First-principles data

When an O atom (neighbours Ga at 1.80 Å (which has 4 O), Zn at 1.89 Å (4 O), Zn at 1.95 Å (4 O)) in amorphous In-Ga-Zn oxide (In:Ga:Zn = 1:3:6) (defect-free, quenched sample 8, 1 eV broadening, energy scale calibrated to ZnO's measured peak) is calculated with r²SCAN with a full core hole (remark: such values missed their lab check; a learned potential made the glass), the position of the 5th of 5 absorption peaks at the O K edge is 545.9 eV.
We ran one-shot HSE06 on r²SCAN+rVV10 orbitals and geometries on a free-standing rutile (P42/mnm) TiO₂(110) slab with 6 cation layers (2×1 surface cell, unpassivated surfaces, 2 Y_Ti and 1 V_O per 38 Å² supercell, dopants in the central layers of the slab) (remark: not checked against measurements; one-shot gaps come out too wide in this compound; the k-mesh can miss a band edge) and found that its electron affinity (EA) at the higher-vacuum-level face is 4.91 eV, its χ (surface with lower E_vac) is 4.26 eV and its calculated E_gap (counting any surface states) is 3.59 eV.
We ran r²SCAN+rVV10 on one HF molecule on free-standing graphene with a four-atom hole (one C and its three neighbours) and found that its vibrational zero-point correction to the saddle-point energy for permeation, measured from the free gas is 0.066 eV.
We ran harmonic transition-state theory on RPBE//rev-vdW-DF2 on the reaction H2O2* → 2 OH* on Rh(111) precovered with 2.5 Me-amd per nm² (1.57 nm² cell, Me-amd: N,N'-dimethylacetamidinate) and found that its log10 of the rate constant of the forward reaction in s⁻¹ at 200 °C is 9.9, its log10 of the rate constant of the forward reaction in s⁻¹ at 300 °C is 10.3, its log10 of the rate constant of the forward reaction in s⁻¹ at 400 °C is 10.6 and its log10 of the reverse rate constant in s⁻¹ at 300 °C, per site at unit coverages is -8.7.
When the surface step CH₂CCHNCH* → CH₂CCHN* + CH* on aluminum/copper-terminated θ-CuAl₂(101) is calculated with optB88-vdW//rev-vdW-DF2 (remark: not checked against measurements; the surface itself rearranges), the reaction energy with each species adsorbed separately is -0.39 eV.
We ran DFT (r2SCAN) on Si on Al's site at the perfect basal screw dislocation in AlN [P63mc] (Burgers vector 1/3⟨11-20⟩, line along ⟨11-20⟩, core structure: shuffle set, in the middle of a six-membered ring, one defect per 12.4 Å of line) and found that its nearest-neighbor distance of Si in bulk, q = +1 is 1.77 Å and its Löwdin atomic charge on Si in the bulk (q = +1) is 1.47 e.
When intact adsorbed pyridine on clean anatase TiO₂(101) (surface coverage 0.86 nm⁻²) is calculated with r²SCAN on r²SCAN+rVV10 geometries, the vacuum-level shift upon adsorption (vs. the adsorbate-free surface) is -1.20 eV.
When the cleavage of adsorbed HCOOH to adsorbed CHOH plus adsorbed O on Mo(110) precovered to 1.1 PhMe per nm² (in-plane cell area 1.75 nm²) is calculated with harmonic transition-state theory on optB88-vdW//rev-vdW-DF2 (remark: the same calculation in rev-vdW-DF2 missed its lab check on clean surfaces' barriers), the log10 of the rate constant of the forward reaction in s⁻¹ at 200 °C is 8.4, the log10 of the rate constant of the forward reaction in s⁻¹ at 300 °C is 9.2, the log10 of the rate constant of the forward reaction in s⁻¹ at 400 °C is 9.8 and the log10 of the reverse rate constant in s⁻¹ at 300 °C, per site at unit coverages is -1.3.